Simulation summary

## KLi7O4 in P-43m
PBEsol results
calculated band gap: 3.96 eV

## BaScIrO6 in P312, neutral interstitial H atom, periodic cell with 27 atoms
r2SCAN results
largest host-atom relaxation distance: 0.228 Å

## TiMo3Se8 in Pmm2, neutral Se vacancy (site 3 of 4), periodic cell with 48 atoms
HSE06 results
DOS near EF (about ±0.4 eV): 0.226 states/eV per atom

## Ag6InSb in P4/mmm
SOGGA11 results
DOS near EF (about ±0.4 eV): 0.271 states/eV per atom

## Mg4Pt3 in R-3m
PET-OMAD-S (machine-learned potential) results
Voigt–Reuss–Hill shear modulus: 38.79 GPa
polycrystalline Young's modulus (Hill): 102.7 GPa
c11: 158.3 GPa
c12: 81.70 GPa
c13: 62.80 GPa
c33: 148.9 GPa

## CdZnS2(110) slab in Pmc21, 3.4 Å thick film
HISS results
calculated direct gap Eg,dir: 3.840 eV

## MgAu6Ge in P4/mmm, Sn substituting for Ge, 1 in 4
r2SCAN+SOC results
DOS near EF (about ±0.4 eV): 0.351 states/eV per atom

## Sc8C5 in C2/m, neutral Sc vacancy (site 3 of 3), 26-atom supercell, Sc-rich conditions
r2SCAN+D3(BJ)-ATM results
energy of formation: 4.55 eV

## SnTe3(110) slab in P4/mmm, 15.7 Å thick film
HSE06 results
calculated band gap: 0.00 eV

## HfZrAsP in P-6m2, Se substituting for P, 1 in 8
r2SCAN results
DOS near EF (about ±0.4 eV): 0.287 states/eV per atom

## TaMoFe4 in F-43m
PBEsol results
DOS near EF (about ±0.4 eV): 1.404 states/eV per atom
spin polarisation of the electronic states near the Fermi level: 3.65 %
largest atomic spin magnetic moment: 1.026 μB

## WAl3 in I4/mmm
PBEsol results
mean atomic volume: 14.9 Å³/atom